DFT results

With r2SCAN+rVV10, we obtain for 1,2,4-triazole adsorbed on bare θ-TaN(0001), ending in Ta (molecular adsorption, coverage 1.12 nm⁻²) (remark: the surface is metastable, as it has a lower form) an E$_{def}$,surf of 0.24 eV, an adsorbate deformation energy of 4.46 eV, a ΔE$_{int}$ of the deformed adsorbate and slab of -8.13 eV and a non-local van der Waals contribution to the adsorption energy of -0.55 eV. With LAK on r2SCAN geometries, we obtain for InP (F-43m) with Si on 1.56% of the P sites (3.1×10²⁰ cm⁻³) (periodic array of neutral dopants, at the undoped r2SCAN+rVV10 lattice, no spin-orbit coupling) (remark: the same calculation in HSE06 missed its lab check) a computed doping-induced band gap change between the host-like band edges of -0.076 eV. Calculations on the reaction Sc(N(CH3)2)2* → Sc(N(CH3)2)* + N(CH3)2* on Al/Sc-terminated Al3Sc(111) with optB88-vdW//rev-vdW-DF2 (remark: this method puts whole depositions too far uphill) yield an energy of reaction with all species adsorbed separately of 0.67 eV. With HSE06-D3(BJ)//r2SCAN+rVV10, we obtain for the reaction O-InMe2* + O3 → O-InMe(OOOMe)* (oxidant's insertion; following O-H* + InMe3 → O-InMe2* + CH4; the grafted In is bonded to one O and one OH of the surface) on hydroxylated (101) surface of α-cristobalite SiO$_2$, 4.9 OH nm⁻², all single silanols (periodic surface cell, 1.63 nm²) (remark: not checked against measurements; one determinant describes ozone poorly; the surface has already gained unpaired spins) a surface reaction barrier from the adsorbed reactant, E$_{act}$ of 0.07 eV. With r2SCAN+rVV10, we obtain for Ta(NtBu)(NEt2)3 adsorbed on β-Si3N4(0001) with 6.0 F and 6.0 NH per nm² (molecular adsorption, coverage 0.67 nm⁻²) a shortest non-bonded adsorbate H to surface F distance of 2.36 Å and a largest-magnitude change in Ta-N bond length on adsorption (signed) of 0.011 Å. With r2SCAN-D4//ωB97X-D3(BJ), we obtain for the unimolecular gas-phase decomposition of WF$_5$(SH) to WF$_5$ + SH (remark: not checked against measurements) a dissociation energy at 0 K of 2.67 eV. Calculations on bis(ethylcyclopentadienyl)ruthenium adsorbed on a full inhibitor layer of (dimethylamino)trimethylsilane (bound by SiMe3(NMe2) + H* → SiC3H9* + C2H7N; 2.8 per nm²), less one molecule per cell, on Cu$_2$O(100) with 5.6 bridging OH/nm² (model of native copper oxide) (simulation cell cross-section 1.43 nm²) with rev-vdW-DF2//r2SCAN+rVV10 (remark: not checked against measurements) yield a non-dissociative adsorption energy (negative if bound) of -0.73 eV. Calculations on an O atom (bonded to 1 Ga and 2 Zn at 1.82 to 1.98 Å) in a-InGaZnO$_4$ (sample 1, generated by quenching, no defect introduced) with r2SCAN meta-GGA (remark: such values missed their lab check; a learned potential made the glass) yield a C_Q (e²qQ/h) of ¹⁷O of 4.79 MHz and a η$_Q$ of 0.33. Calculations on an H atom (neighbours Zn at 1.72 Å (which has 4 O), In at 2.38 Å (5 O); nearest O at 2.33 and 2.63 Å) with the most spin in its sphere at interstitial H (charge 0; as H on metal; nearest metals Zn at 1.7 Å, In at 2.4 Å, Zn at 3.0 Å, In at 3.2 Å and Zn at 3.2 Å) in amorphous In-Ga-Zn oxide (In:Ga:Zn = 4:2:3) with r2SCAN meta-GGA (remark: a learned potential made the glass; the structure isn't a minimum in HSE06; this form is never the stable one in HSE06) yield a ¹H isotropic hyperfine coupling constant of 849 MHz, a principal hyperfine parameter A$_{ii}$ of ¹H (smallest in magnitude) of 847 MHz, an A$_{mid}$(¹H) (hyperfine principal value of intermediate magnitude) of 849 MHz and a ¹H hyperfine coupling tensor principal component (largest in magnitude) of 852 MHz. With r2SCAN+rVV10, we obtain for P21/c monoclinic HfO$_2$ with 12.5% Gd and 6.25% Ti cation-site substitution and 3.12% compensating O-site vacancies (σ = 0, single SQS configuration, Hf$_{26}$Gd$_4$Ti$_2$O$_{62}$) an effective coordination number of Gd of 6.4, a mean bond length at Gd sites of 2.283 Å, an effective coordination number of Hf of 6.5, a mean bond length at Hf sites of 2.123 Å, an effective coordination number of Ti of 5.3 and a mean bond length at Ti sites of 1.957 Å. With HSE06 hybrid DFT, we obtain for the Ge-vacancy pair ($\mathrm{Ge_{Ga}}$–$\mathrm{V_{Ga}}$) in wurtzite GaN [P6$_3$mc, no. 186] (charge +1, spin 3/2, about C1 symmetry, nucleus: Ge with 4 N at 1.81 to 1.90 Å, part of the defect, 5.13 Å from the atom with the most spin) (remark: the ground state is unsure; the isotropic part lacks core polarization) a ⁷³Ge A-tensor principal component with the smallest absolute value of 0.80 MHz, an intermediate-magnitude principal value of the ⁷³Ge hyperfine tensor of 0.83 MHz and a largest-magnitude principal value of the ⁷³Ge hyperfine tensor of 0.85 MHz. Calculations on the gas-phase ion-pair formation e⁻ + Sc(MeCp)3 → Sc(MeCp)2⁺ + MeCp⁻ + e⁻ with PBE0-D3(BJ)//ωB97X-D3(BJ) (remark: not checked against measurements) yield a thermodynamic energy threshold E$_{thr}$ at 0 K of 6.30 eV. Calculations on CH$_2$(a) → CH(a) + H(a) on the Ir(111) surface with a preadsorbed carbon density of 3.9 atoms/nm² (cell cross-section 1.03 nm^2) with harmonic transition-state theory on rev-vdW-DF2 (remark: this method missed its lab check on clean surfaces' barriers; the layer rearranges into a lower form than its reference; the search may have missed a lower arrangement of the layer) yield a common logarithm of the rate constant of the back reaction in s⁻¹ per site, at 300 °C and unit coverages of 8.4. With r2SCAN with semicore states, we obtain for an O atom (bonded to 1 In, 1 Ga and 1 Zn at 1.86 to 2.09 Å) in amorphous In-Ga-Zn-O (In:Ga:Zn = 2:2:1) (sample 6, generated by quenching, no defect introduced) (remark: such values missed their lab check; a learned potential made the glass) a C_Q (e²qQ/h) of ¹⁷O of 2.88 MHz. Calculations on adsorbed SiH$_3$OH on Si-terminated Mo$_3$Si(110) with rev-vdW-DF2 (remark: this method missed its lab check on binding energies) yield a free energy of adsorption with harmonic vibrational contributions at 200 °C and 10 Pa of -0.26 eV, a free energy of adsorption with harmonic vibrational contributions at 300 °C and 10 Pa of 0.01 eV and a free energy of adsorption with harmonic vibrational contributions at 400 °C and 10 Pa of 0.28 eV. With rev-vdW-DF2, we obtain for the reaction Al(C2H5)3* → Al(C2H5)2* + C2H5* on Al/Ni-terminated NiAl(110) precovered with 3.0 (Cp) per nm² (cell cross-section 1.64 nm^2) (remark: this method missed its lab check on clean surfaces' barriers; it binds differently on the clean surface; the clean surface's cell may differ in width) a ΔE$_a$,app (covered − clean), with gas-phase reference states of 1.49 eV.